Computed values

BaSi2-type BaGe<sub>2</sub>, elements: metals
functional: GGA-PBEsol
remark: another defect is cheaper
energy of the cheapest swap of two unlike atoms: 2.51 eV

BiCuF8 (P21/c), (001) surface
functional: HSE06, as a correction to r²SCAN+rVV10
ionisation energy by HSE06: 12.26 eV
electron affinity by HSE06 at the most stable face: 8.72 eV

Na<sub>2</sub>Ti<sub>2</sub>As<sub>2</sub>O (I4/mmm)
functional: r²SCAN
shear modulus: 41 GPa
Young's modulus: 102 GPa

(211) tetragonal CsSnI<sub>3</sub> surface
functional: r²SCAN+rVV10
surface energy: 0.21 J/m2

Nb2CBi (P-3m1)
functional: r²SCAN
net moment: 0.00 μB/atom

(10-2) Ti<sub>6</sub>BN<sub>3</sub> surface (P2<sub>1</sub>/m)
functional: r²SCAN
work function: 4.54 eV

PtInTe<sub>4</sub> (P2/m)
functional: r²SCAN+rVV10
net moment: 0.00 μB/atom

LiSrCaMg<sub>2</sub>ScN<sub>4</sub> (P2<sub>1</sub>/m)
functional: r²SCAN
energy of formation: -1.07 eV/atom

Sr<sub>2</sub>CaF<sub>6</sub> (I4/mmm)
functional: r²SCAN+rVV10
density: 4.04 g/cm³
energy above competing phases: 14 meV/atom
cohesive energy: 5.54 eV/atom

Na<sub>3</sub>Cd<sub>2</sub>SbO<sub>6</sub> (Fddd)
functional: r²SCAN
energy of formation: -1.67 eV/atom

GaRuO<sub>4</sub> (P2<sub>1</sub>/c)
functional: r²SCAN+rVV10
energy of formation: -1.52 eV/atom

FeRu<sub>2</sub>Al<sub>3</sub> (Cmmm), no spin
functional: r²SCAN
energy of formation: -0.48 eV/atom

HfMn<sub>2</sub>Al<sub>5</sub> (I4/mmm), elements: metals
functional: r²SCAN
energy of the cheapest swap of two unlike atoms: 1.14 eV

La3MoO6 (R-3)
functional: r²SCAN+U+rVV10
density: 6.19 g/cm³
energy above competing phases: 63 meV/atom

(10-11) YNbN<sub>2</sub> surface (P6<sub>3</sub>/mmc)
functional: r²SCAN
work function: 3.09 eV

Y<sub>2</sub>N (R-3m)
functional: r²SCAN
bulk modulus: 80 GPa

Y<sub>5</sub>W<sub>4</sub>Mo<sub>2</sub>O<sub>26</sub> (P1)
functional: r²SCAN+U
energy of formation: -2.73 eV/atom

BiFeO<sub>4</sub> (Pmc2<sub>1</sub>)
functional: r²SCAN+U
shear modulus: 42 GPa
Young's modulus: 104 GPa

RhPdIn<sub>2</sub> (Fm-3m)
functional: r²SCAN
energy of formation: -0.51 eV/atom

ScInB (P-3m1)
functional: r²SCAN
density: 5.67 g/cm³
energy above competing phases: 135 meV/atom
cohesive energy: 4.76 eV/atom
states at Fermi level: 0.64 per eV per atom

Pa4N5Te3 (P4/nmm), (001) surface
functional: r²SCAN
surface energy: 0.05 J/m2

Zn3Al2Ge3As8 (I-43m)
functional: HSE
computed band gap: 0.92 eV

Cd<sub>2</sub>SnSe<sub>4</sub> (I-4)
functional: HSE
computed band gap: 1.66 eV

ZrSbPS<sub>2</sub> (R3m)
functional: r²SCAN+rVV10
bulk modulus: 30 GPa

(NH<sub>4</sub>)<sub>2</sub>Cd(NH<sub>3</sub>)<sub>2</sub>(C<sub>2</sub>O<sub>4</sub>)Cl<sub>2</sub> (P-1), gap: HSE06
functional: the Bethe-Salpeter equation (on r²SCAN's bands, from HSE06's gap)
photon energy of the first bright exciton (counted from HSE06's gap): 4.64 eV

LiCu2PS4 (Pmn21), (010) surface
functional: r²SCAN
surface energy: 0.29 J/m2

PtBr<sub>2</sub>F<sub>2</sub> (P2<sub>1</sub>/c)
functional: r²SCAN+rVV10
density: 6.63 g/cm³
energy above competing phases: 36 meV/atom
cohesive energy: 3.05 eV/atom

BaLa<sub>2</sub>O<sub>4</sub> (P6<sub>3</sub>mc)
functional: HSE
computed band gap: 4.32 eV

(101) BaCaSiO<sub>4</sub> surface (P2<sub>1</sub>2<sub>1</sub>2<sub>1</sub>)
functional: r²SCAN
surface energy: 1.00 J/m2

Zn<sub>9</sub>O<sub>8</sub>(OH)F (C2)
functional: HSE06+D3
computed band gap: 2.63 eV

CuRh<sub>2</sub>Te<sub>4</sub> (Fd-3m)
functional: r²SCAN+rVV10
density: 7.84 g/cm³
energy above competing phases: 18 meV/atom
cohesive energy: 4.08 eV/atom
states at Fermi level: 0.45 per eV per atom

Li<sub>3</sub>TiTaSi<sub>2</sub>O<sub>10</sub> (Cmme)
functional: GGA-PBEsol
bulk modulus: 109 GPa